Calculated properties

At the HSE06 level, the vacancy-gallium pair (V_{O}–Ga_{Ti}) in rutile (TiO2) (charge 0, spin 1/2, about C1 symmetry, nucleus: Ti with 6 O at 1.86 to 2.03 Å, 2.83 Å from the atom with the most spin) (remark: not checked against measurements; the defect's images may have set the spin's place) shows a quadrupole coupling eQVzz/h of ⁴⁷Ti of 21.7 MHz and a field-gradient asymmetry η of 0.13.